First-principles data

Crystal & Case & Functional & Remark & Result \\
\hline
CsCl-type RhAl(110)–Cl–CsCl-type RhAl(110) junction with 8 Cl atoms per nm² & written bottom/top, parallel close-packed rows & r2SCAN meta-GGA & an idealized interface & q_Bader(Cl), interlayer average -0.73 e; shortest Cl-Al contact 2.42 Å; shortest Cl-Rh contact 2.55 Å \\
metal-to-metal interface of bcc Mo(110) with an interfacial Cl dose of 7.1 × 10¹⁴ at/cm² & written bottom/top, parallel close-packed rows & r2SCAN meta-GGA & an idealized interface & q_Bader(Cl), interlayer average -0.74 e; shortest Cl-Mo contact 2.40 Å \\